Simulation summary

* NiPdYBaO₅ [P4mm], 2.5 GPa: PBEsol D(E) averaged from about 0.2 eV below to about 0.2 eV above EF 0.281 states/eV per atom